Simulation summary

compound; space group; case; functional; result; measured
full-Heusler Co2FeGa; -; -; r2SCAN, for the best-conducting or the mean polarisation; lowest plasmon energy for the most conductive or the average polarisation 1.14 eV; -
Cu2PdO3; P42/mmc, No. 131; -; r2SCAN+U; magnetization M 0.0 μ_B/atom; -
BaW6O12; R-3; -; DFT-r2SCAN; enthalpy of formation -2.2 eV per atom; -
Cs2LuGaO4; I-4; (100) surface; DFT-r2SCAN; surface energy 0.7 J/m²; -
GeSbSe; Pnna, No. 52; -; HSE06+D3; enthalpy of formation -0.1 eV per atom; -
wurtzite-derived Mg2SbN3; -; temperature: 300; Boltzmann equation in r2SCAN; "mean phonon thermal conductivity at 300 K calculated with the r2SCAN functional 41.1 W m-1 K-1; r2SCAN BTE phonon thermal conductivity κ_ph in the direction of poorest heat conduction at 300 K 36.67 W m-1 K-1; max/min LTC anisotropy at 300 K (DFT-r2SCAN + BTE) 1.29; mean fractional phonon linewidth at T = 300 K from r²SCAN Boltzmann transport calculations 0.48 %; relative coherence contribution to the lattice thermal conductivity at 300 K (BTE, r2SCAN) 0.37 %"; -
GaAlSe3; Cm, No. 8; wavelength: 470, thickness: 400, diameter: 20, bias: 0.8, gap: HSE06, bands: semilocal; HSE06, with r2SCAN's spin-orbit correction; computed bandgap of the photodiode absorber 2.00 eV; -
CuGa2AsS2; I-4m2; -; DFT-r2SCAN; "shear modulus 41 GPa; Young's modulus (Y) 105 GPa"; -
BeGa2SnN4; I-42m, No. 121; temperature: 300; r2SCAN+rVV10; "largest principal value of the r2SCAN BTE lattice thermal conductivity tensor at 300 K 56.64 W m-1 K-1; Tr(κ_L)/3 of the isotopically pure material at 300 K (BTE, r2SCAN functional) 59.09 W m-1 K-1; τ_4ph⁻¹/τ_tot⁻¹ for heat-carrying modes (r2SCAN-BTE, T = 300 K) 2.2 %; mean free path above which phonons carry half of the heat at 300 K (Boltzmann transport, r²SCAN) 170.2 nm; r2SCAN-BTE κ_l ∥ a at 300 K 56.64 W m-1 K-1; κ_L along b at 300 K (r2SCAN, phonon BTE) 56.64 W m-1 K-1"; -
AlSiCN; Pmn21; -; MPB, on r2SCAN with the gap of HSE06; minimum pitch between two waveguides at 450 nm 586 nm; -
LiBa3Ta2O5(BO3)2F; Amm2; -; DFT-r2SCAN; cell volume per atom 14 Å^3/atom; -
monoclinic digallium triselenide; -; -; AMSET without the carriers' screening of phonons (r2SCAN's bands fitted to HSE06's, with spin-orbit coupling); "AMSET best-axis power factor S²σ at optimal hole doping at 900 K 8.5 μW/(cm K²); electrical conductivity σ computed with AMSET for 10¹⁹ cm⁻³ hole doping at 900 K 5 S/cm; hole mobility at p = 10¹⁹ cm⁻³ and 900 K (AMSET) 3 cm²/(V s)"; -
Nb5TcNi2B6; Cm, No. 8; spin-orbit: if heavy; DFT-r2SCAN; "r2SCAN electron-phonon resistivity at 300 K in the lowest-resistivity direction, including any SOC correction 31.12 micro-ohm cm; r2SCAN electrical resistivity anisotropy ratio (max/min, including any SOC correction) 1.82; Ziman resistivity ρ_e-ph at T = 77 K (r²SCAN plus SOC correction, if any) 3.12 micro-ohm cm; phonon-limited TCR at 300 K 0.446 % per K; Drude relaxation time at 300 K (r2SCAN, with any spin-orbit correction) 14.2 fs; ω_p (r2SCAN + SOC correction, if any) 2.88 eV"; -
Ag2B4O7; I41cd, No. 110; -; DFT-HSE06; enthalpy of formation -1.9 eV per atom; -
KNa2PO4; Pna21, No. 33; -; DFT-r2SCAN; compression modulus 46 GPa; -
bismuth pyrotitanate (Bi2Ti2O7); P31, No. 144; -; r2SCANh; "computed E_g (direct) 3.75 eV; computed band-gap energy (incl. SOC) 3.59 eV; density 7.32 g cm⁻³; E_hull (compound itself excluded from the hull) 24 meV/atom"; "Bi2Ti2O7 (Fd-3m): band gap = 2.9 eV (powder); Bi2Ti2O7 (pyrochlore, Fd-3m): band gap = 2.8 eV (approximate)"